Computed values

CsTl2InBr4 [#10] was studied in DFT-r2SCAN, where its formation energy equals -1.24 eV/atom. NaZrAsO5 [C2/c] was studied in DFT-r2SCAN, where its formation energy equals -2.45 eV/atom.